Calculated properties

HISS predicts that a neutral nickel antisite on the platinum site in PtPdNi2Si2 (space group P4mm) (24-atom cell) has a near-Fermi-level density of states (DOS, window half-width ≈ 0.4 eV) of 0.119 states/eV per atom.
PBEsol gives AuZnPd2In2 (space group Cm) a near-Fermi-level density of states (DOS, window half-width ≈ 0.4 eV) of 0.269 states/eV per atom.
SCAN gives Pt5AlSi (space group P4/mmm) a near-Fermi-level density of states (DOS, window half-width ≈ 0.4 eV) of 0.394 states/eV per atom.
r2SCAN+D3(BJ)-ATM+SOC gives a magnesium dopant on a silver site in La4AgZn3 (space group P4/mmm) (1 in 4) a near-Fermi-level density of states (DOS, window half-width ≈ 0.4 eV) of 0.901 states/eV per atom.
HSE06 gives a neutral nickel antisite on the iron site in FePd2Ni5 (space group Pbam) (32-atom cell) (remark: doubtful: the cells may be in different spin or electronic states, so their differences needn't come from the stated change) a near-Fermi-level density of states (DOS, window half-width ≈ 0.4 eV) of 0.336 states/eV per atom, a spin polarization ratio near the Fermi energy of -43.20 % and a net magnetic moment of the simulation cell (spin only) of 31.54 Bohr magnetons.
HSE06 predicts that a cadmium dopant on an aluminum site (4-fold site) in LaAl (space group Cmcm) (6.25% Cd) has a near-Fermi-level density of states (DOS, window half-width ≈ 0.4 eV) of 0.473 states/eV per atom.
LDA predicts that a neutral ruthenium antisite on the molybdenum site in MoRu4Al3 (space group I4/mmm) (32-atom cell) has a near-Fermi-level density of states (DOS, window half-width ≈ 0.4 eV) of 0.605 states/eV per atom.
HSE06 gives a lead dopant on a titanium site (site 1 of 7) in Ti7WC6N2 (space group Pm) (1 in 14) a near-Fermi-level density of states (DOS, window half-width ≈ 0.4 eV) of 0.225 states/eV per atom.